Simulation summary

DFT-r2SCAN gives a complex of an aluminum-site vacancy and interstitial nitrogen (V_Al–Nᵢ) in Al₂Lu [Fd3̄m] (remark: not checked against measurements) a ΔEf relative to the most stable N site (Al-rich limit set by E_f = 0 for a native defect) of 2.13 eV, a ΔEf relative to the most stable N site (Lu-rich limit set by E_f = 0 for a native defect) of 0.98 eV and a relative formation energy of N (most stable site = 0) at chemical potentials midway between the two limits of 1.55 eV.